HSE06 predicts that neutral V_Y (6-fold site) in YO [R-3m] (simulation box of 28 atoms) has a computed E_LUMO − E_HOMO of 0.000 eV.